Calculated properties

At the PBEsol ΔSCF on HSE06 geometries level, an Al atom (bonded to 4 O at 1.78 to 1.89 Å; 1.9 Å from the defect's centre; 2.9 Å into the amorphous Al2O3 from the interface) at an O vacancy (charge 0; 3.3 Å into the amorphous Al2O3 from the interface) in a stack of bilayer of a-Al2O3 on top of a-In3GaZn2O8 (remark: atoms' shifts narrowly missed their lab check; one small model of the interface; the frozen core made Al's shifts 12% off in test molecules) shows a core-level Al 2p binding-energy shift (relative to the same atom without the defect) of -0.50 eV, an initial-state part of the Al 2p shift (relative to the same atom without the defect) of 0.06 eV and a final-state (screening) part of the Al 2p shift (relative to the same atom without the defect) of -0.56 eV.

According to PBEsol ΔSCF on HSE06 geometries, an Al atom (bonded to 3 O at 1.75 to 1.77 Å and 1 N at 1.88 Å; bonded to the added N; 1.8 Å into the amorphous Al2O3 from the interface) at an O vacancy with 2 N in place of 2 O beside it (charge +3; spin moment 1 μB; 0.5 Å into the amorphous Al2O3 from the interface) in a stack of amorphous Al2O3 on amorphous InGaZnO4 (remark: atoms' shifts narrowly missed their lab check; one small model of the interface; the mean of any spin-split line; includes a wider rearrangement of the stack; an unsure alignment; atoms move off their sites; the frozen core made Al's shifts 12% off in test molecules) has a core-level Al 2p binding-energy shift (relative to the mean line inside the amorphous Al2O3 without the defect) of 0.55 eV.

At the r²SCAN ΔSCF on HSE06 geometries level, an Al atom (bonded to 1 H at 1.68 Å and 4 O at 1.78 to 1.96 Å; bonded to the added H; 1.6 Å into the amorphous Al2O3 from the interface) at interstitial H (charge -1; 2.2 Å into the amorphous Al2O3 from the interface) in a stack of bilayer of a-Al2O3 on top of a-SiO2 (remark: atoms' shifts narrowly missed their lab check; one small model of the interface; includes a wider rearrangement of the stack; the frozen core made Al's shifts 12% off in test molecules) shows a core-level Al 2p binding-energy shift (relative to the mean line inside the amorphous Al2O3 without the defect) of -0.19 eV.

At the HSE06 ΔSCF level, an Al atom (bonded to 1 H at 1.70 Å and 4 As at 2.44 to 2.76 Å; bonded to the added H; 3.9 Å into the Al0.25Ga0.75As from the interface) at interstitial H (charge -1; 4.8 Å into the Al0.25Ga0.75As from the interface) in a stack of Al0.25Ga0.75As/GaAs(001) with the Al0.25Ga0.75As coherently strained to the substrate (remark: atoms' shifts narrowly missed their lab check; one small model of the interface; the alloy is an ordered stand-in; the frozen core made Al's shifts 12% off in test molecules) shows a core-level Al 2p binding-energy shift (relative to the mean line inside the Al0.25Ga0.75As without the defect) of -0.74 eV.

According to HSE06 ΔSCF on r²SCAN geometries, a complex of aluminum at the yttrium position and aluminum at the yttrium position in cubic Y2O3 (space group Ia-3) (charge 0, on the Y site with 6 O at 2.25 to 2.33 Å and the Y site with 6 O at 2.28 Å, atom: Al with 5 O at 1.85 to 2.05 Å, part of the defect) (remark: such values missed their lab check, which had only other elements) has a core-level Al 2p binding-energy shift (relative to Al on Y's site at charge 0) of -0.02 eV.

According to LAK ΔSCF on r²SCAN geometries, an Al atom (bonded to 5 O at 1.75 to 1.99 Å; bonded to the added O; 3.8 Å into the amorphous Al2O3 from the electrode's outer plane) at interstitial O (2.0 Å into the amorphous Al2O3 from the electrode's outer plane) in a stack of amorphous Al2O3 between TaN(001) electrodes with 4.8 more O per nm² (remark: atoms' shifts narrowly missed their lab check; one small model of the interface; the stack has a lower, rebuilt form; includes a wider rearrangement of the stack; atoms move off their sites; the frozen core made Al's shifts 12% off in test molecules) has a core-level Al 2p binding-energy shift (relative to the same atom without the defect) of -0.75 eV.

At the r²SCAN ΔSCF on HSE06 geometries level, an Al atom (bonded to 4 O at 1.73 to 1.81 Å; 2.1 Å from the defect's centre; 4.0 Å into the amorphous Al2O3 from the interface) at an O vacancy (charge +2; 4.4 Å into the amorphous Al2O3 from the interface) in a stack of amorphous Al2O3 film on a β-Ga2O3(-201) substrate (remark: atoms' shifts narrowly missed their lab check; one small model of the interface; the glass has partly ordered; the frozen core made Al's shifts 12% off in test molecules) shows a core-level Al 2p binding-energy shift (relative to the same atom without the defect) of 1.66 eV.